Simulation summary

crystal	symmetry	method	remark	E_f [eV per atom]
BaSrRhPb	R3m	PBEsol	-	-0.29
Cs3Au2Cl3IBr	No. 119	r2SCAN+D4	doubtful: it includes the strain energy of another functional's geometry	-1.31
Cu5Ir	No. 123	LDA	doubtful: it includes the strain energy of another functional's geometry	0.11
CsInTlBi	R3m	MS2	doubtful: it includes the strain energy of another functional's geometry	-0.11
Cu2ZnZrS4	Pmn21	PBEsol	-	-0.80
Sc3InS6	Cmc21	PBEsol	-	-1.55
Cu2HfSSe2	No. 12	MACE-MPA-0 (machine-learned potential)	-	-0.79
LiAlSnPbO6	R3	mBEEF	-	-2.03
Mg2ZrPbO6	R3	AM05	-	-2.33
K2ZnSnSe4	I-42m	HSE06	-	-0.95
SrLi2Pt	No. 63	HSE06	-	-0.50
La2ZrO2	No. 139	HSE06	-	-1.82
In3VO7	R3m	SCAN+rVV10	doubtful: it includes the strain energy of another functional's geometry	-2.07
Ag6CdGa	No. 123	OFR2	-	-0.02
Nb4O5	I4/m	MACE-MPA-0 (machine-learned potential)	-	-2.05
In5N2As3	No. 44	PBEsol	-	0.01